Simulation summary

HSE06, with r2SCAN's spin-orbit correction gives Cd3Te2S (Cmc2_1) (light: sun, lifetime: 1, gap: HSE06, bands: semilocal) a computed bandgap of the PV cell absorber of 1.57 eV.